monoclinic InCdLiSe3 [Cm], +2% (010) biaxial strain; GGA-PBEsol; mean electron effective mass 0.14 m_e